Computed values

Q: What does HISS give for a (100) slab of tetragonal In<sub>5</sub>N<sub>2</sub>P<sub>2</sub>Sb in I-4m2 (5.9 Å film)?
A: The density of states within about 0.2 eV of the Fermi level is 0.106 states/eV per atom.

Task: estimate the GGA-PBEsol result for the point defect Cu<sub>Cr</sub> in orthorhombic CrFr<sub>2</sub>Se<sub>2</sub> in Ibam (1 in 6).
Answer: density of states within about 0.4 eV of the Fermi level 0.440 states/eV per atom, spin polarisation near the Fermi level 99.62 %, net spin moment of the cell 19 μB and largest spin moment on one atom 3.423 μB